Calculated properties

Crystal & Symmetry & System & Theory & Remark & γ_surf [J m-2] \\
\hline
CoGaGe & P4/nmm, no. 129 & (100) facet, 9.8 Å thick layer & LDA & doubtful: it includes the strain energy of another functional's geometry & 1.41 \\
CaCo2Sn2 & I4/mmm & (100) surface, 4.2 Å film & PBEsol & - & 1.04 \\
HfTi2AlN & Cmcm & (110) surface, 11.9 Å film & HSE06 & doubtful: it includes the strain energy of another functional's geometry & 2.48 \\
Cs₅AuBr₄ & I4/mmm, no. 139 & (110) facet, 14.4 Å thick layer & HSE12 & doubtful: it includes the strain energy of another functional's geometry & 0.08 \\
Ti4Ru5Sn & P4/mmm & (101) surface, 9.0 Å film & r2SCAN & - & 2.77 \\
SrLa₃Zn₂ & P4/mmm, no. 123 & (101) facet, 10.9 Å thick layer & PET-OMat-S (machine-learned potential) & - & 0.61 \\
NbW₂Mo₃ & Cmmm, no. 65 & (100) facet, 9.0 Å thick layer & HSE06 & doubtful: it includes the strain energy of another functional's geometry & 3.29 \\
YAgSe₂ & P2₁2₁2₁, no. 19 & (001) facet, 13.6 Å thick layer & PBEsol & - & 0.53 \\